First-principles data

Task: estimate the GGA-PBEsol result for tantalum niobium phosphide (TaNb2P3) (Fdd2).
Answer: computed occupied-unoccupied gap 0.000 eV

Q: What does GGA-PBEsol give for neutral interstitial Sn in stannite-type copper cobalt tin sulfide (32 atoms/cell)?
A: The computed occupied-unoccupied gap is 0.000 eV.